Computed values

compound; case; functional; remark; frozen-geometry +1 → 0 transition level above the valence-band top of monolayer MoS₂ [eV]; E_relax after vertical transition (+1 → 0) [eV]; configuration coordinate displacement ΔQ for the +1/0 transition [amu^½ Å]
S_O defect near the amorphous Al₂O₃/1L MoS₂ interface; 3-coordinated site (all Al) in amorphous Al₂O₃, 6.6 Å away from interface 1; HSE06+D3(BJ); "one site in one model; one charge is only metastable; this method missed its lab check; includes rebonding"; 1.58; 1.65; 9.9